According to transition-state theory on r2SCAN+rVV10, the reaction Hf(NEtMe)4 → HfC12H32N4(H)* (in which the surface's O-H bond parts, with what it took from the surface in brackets; Hf(NEtMe)4 = tetrakis(ethylmethylamido)hafnium) at a full inhibitor layer of (dimethylamino)trimethylsilane (bound by SiMe3(NMe2) + H* → SiC3H9* + C2H7N; 2.5 per nm²) on non-crystalline HfO₂ with 6.7 surface OH groups per square nanometer (1.19 nm² cell, gas at 10 Pa) (remark: not checked against measurements; a product has no bond to the surface, and might desorb; an unconfirmed saddle; one patch of a glass that a learned potential made; with estimated vibrations) has a log10 of the reverse rate constant in s⁻¹ at 250 °C of 12.6.
At the transition-state theory on rev-vdW-DF2//r2SCAN+rVV10 level, TiBr4 adsorbed on a full inhibitor layer of aniline (bound by aniline → C6H6N* + ½ H2; 1.9 per nm²), less one molecule per cell, on Ru (0001), bare (1.57 nm² cell, gas at 10 Pa) (remark: not checked against measurements; a better pose may have been missed; with estimated vibrations) shows a log10(equilibrium coverage) of the molecularly adsorbed species at 400 °C, as a fraction of sites and with reactions neglected of -5.6.
At the transition-state theory on r2SCAN+rVV10 level, MoCl5 adsorbed on a full inhibitor layer of 1-octanethiol (bound by OctSH → C8H17S* + ½ H2; 6.1 per nm²), less one molecule per cell, on W (110), bare (1.48 nm² cell) (remark: not checked against measurements; it binds more strongly between the inhibitors; the adsorbed precursor is ionized, so this holds only at about one per cell; with estimated vibrations) shows an Arrhenius activation energy for molecular desorption (400 °C) of 1.12 eV, a log10 of the frequency factor for molecular desorption in s⁻¹ at 400 °C of 16.8, a log10 of the rate constant for non-dissociative desorption in s⁻¹ at 250 °C of 6.0, a log10 of the rate constant for non-dissociative desorption in s⁻¹ at 400 °C of 8.5 and a log10 of the rate constant for non-dissociative desorption in s⁻¹ at 550 °C of 10.0.
At the optB88-vdW//r2SCAN+rVV10 level, MoO2Cl2 adsorbed on a full inhibitor layer of (dimethylamino)trimethylsilane (bound by SiMe3(NMe2) → SiC5H14N* + H*; 2.7 per nm²) on clean CoSi₂(111) whose top three atomic planes are Si, Co and Si, in that order (1.10 nm² cell) (remark: not checked against measurements; it binds more strongly between the inhibitors) shows an adsorption energy for molecular (undissociated) adsorption, negative if favorable of -0.66 eV.
At the transition-state theory on optB88-vdW//r2SCAN+rVV10 level, H2 adsorbed on Si(100)-(2×1), with one H on each dimer atom, carrying the product of Si-H* + Ru(C6H6)(chd) → Si-Ru(C6H6)(chd·H)* (1.18 nm² cell, gas at 10 Pa) (remark: not checked against measurements) shows a log10(equilibrium coverage) of the molecularly adsorbed species at 250 °C, as a fraction of sites and with reactions neglected of -7.0.
At the optB88-vdW//r2SCAN+rVV10 level, the reaction Si2Cl6 → Si2Cl5* + Cl* at a full inhibitor layer of aniline (bound by aniline → C6H6N* + ½ H2; 5.4 per nm²), less one molecule per cell, on Cu (111), bare (1.48 nm² cell) (remark: not checked against measurements; the inhibitors move aside, over an unknown barrier) shows an energy change of reaction from isolated reactants to adsorbed products of 1.04 eV.
According to optB88-vdW//r2SCAN+rVV10, the reaction O-H* + Cu(hfac)2 → O-Cu(hfac)* + Hhfac (Cu(hfac)2 = bis(hexafluoroacetylacetonato)copper) at a full inhibitor layer of (dimethylamino)trimethylsilane (bound by SiMe3(NMe2) + H* → SiC3H9* + C2H7N; 0.7 per nm²) on methylated amorphous SiO2 (a model of SiOCH), with 2.8 Si-CH3 and 1.4 OH per nm² (1.45 nm² cell) (remark: not checked against measurements; one patch of a glass that a learned potential made; the slab may have a lower form) has a ΔEr for non-interacting reactants going to non-interacting products of 0.96 eV.
According to transition-state theory on optB88-vdW//r2SCAN+rVV10, the reaction [C2H5S2]* + MoCl5 → Cl* + [C2H5S2]MoCl4* at a full inhibitor layer of 1,2-ethanedithiol (bound by ethanedithiol → C2H5S2* + ½ H2; 3.4 per nm²) on clean TiN(100) surface (1.78 nm² cell, gas at 10 Pa) (remark: not checked against measurements; its electronic state is in doubt; the adsorbed precursor is ionized, so this holds only at about one per cell; the product can fall back, so it assumes a further step that takes 1 s; the reference layer relaxed to a lower form; with estimated vibrations) has a log10 of the net turnover frequency in s⁻¹ at 250 °C, neglecting competing reactions of -2.6, a log10 of the net turnover frequency in s⁻¹ at 400 °C, neglecting competing reactions of -3.3 and a log10 of the net turnover frequency in s⁻¹ at 550 °C, neglecting competing reactions of -5.3.